Calculations on atomic carbon adsorbed on the (110) surface of NiAl [Pm-3m, cubic] (non-reconstructed (5 4 -1) slab, steps ∥ [1-11], 10.5 Å terraces, 9.9 Å of step per C atom) with r2SCAN+rVV10 on rescaled PBEsol geometries (remark: this method missed its lab check) yield a binding energy to the step (from its best terrace site to its best step site, positive if it gathers at steps) of -0.14 eV, a change in the step energy per length (on moving the C from the terrace to the step) of 15 meV/Å, a log10 of the ratio of its best step site's occupancy to its best terrace site's (dilute Boltzmann estimate at 25 °C) of -2.4, a log10 of the ratio of its best step site's occupancy to its best terrace site's (dilute Boltzmann estimate at 200 °C) of -1.5 and a log10 of the ratio of its best step site's occupancy to its best terrace site's (dilute Boltzmann estimate at 400 °C) of -1.1.